Computed values

At the r²SCAN+rVV10 level, rhombohedral MgCa4Te2S3 (R-3m, No. 166) shows a magnetic moment per atom of 0.00 Bohr magnetons per atom.
At the DFT-PBEsol level, monoclinic Zr8YSrC3N7 (P2/m, No. 10) shows a magnetic moment per atom of 0.00 Bohr magnetons per atom.
At the DFT-r2SCAN level, tetragonal YKCs2H6 (P4/mmm, No. 123) shows a magnetic moment per atom of 0.00 Bohr magnetons per atom.
At the HSE06+D3 level, orthorhombic thallium astatide (TlAt) (Cmcm, No. 63) shows a magnetic moment per atom of 0.00 Bohr magnetons per atom.